Computed values

At the r2SCAN meta-GGA level, orthorhombic Y₃CSb (Cmmm) shows an average imaginary part of the interband relative permittivity (800–2500 nm) of 16. According to r2SCAN meta-GGA, tetragonal Sc₉ZrIn₂ (P4/mmm) has a Fermi-level DOS projected onto Sc 3d orbitals (per eV per Sc atom) of 0.75, a Fermi-level DOS projected onto Zr 4d orbitals (per eV per Zr atom) of 0.93, a Fermi-level DOS projected onto In 5s orbitals (per eV per In atom) of 0.011 and a Fermi-level DOS projected onto In 5p orbitals (per eV per In atom) of 0.28. At the r2SCAN meta-GGA level, rhombohedral Ba₃Pt₇B₂ (R3̄m) shows a number of 5p electrons per barium atom in filled states of 6.0, an E_F-referenced center of mass of the occupied Ba 5p partial DOS of -13.60 eV, a number of 5d electrons per platinum atom in filled states of 9.1, an E_F-referenced center of mass of the occupied Pt 5d partial DOS of -3.47 eV, a number of 2p electrons per boron atom in filled states of 2.6 and an E_F-referenced center of mass of the occupied B 2p partial DOS of -5.12 eV. According to r²SCAN+rVV10, monoclinic AlPSe₃ (C2/m) has a V/N of 25.7 Å³/atom. At the r²SCAN+rVV10 level, monoclinic CePuBr₄ (P2/m) shows a Pu–Br nearest-neighbor distance of 2.97 Å and a Ce–Br nearest-neighbor distance of 2.99 Å. At the r2SCAN meta-GGA level, tetragonal YHfCu₄ (P4/mmm) shows a (ρλ)_max (worst transport axis) of 59.4 ×10⁻¹⁶ Ω m². According to HSE06 hybrid DFT, monoclinic C₁₆H₁₆BrF₃O₂ (P2₁) has a calculated minimum direct band gap of 4.11 eV and a calculated SOC-corrected band gap of 4.08 eV. At the r²SCAN+rVV10 level, rhombohedral Ca₂BiS (R3̄m) shows an average Bader volume of Ca of 14.3 Å³, an average Bader volume of Bi of 47.3 Å³ and an average Bader volume of S of 33.8 Å³.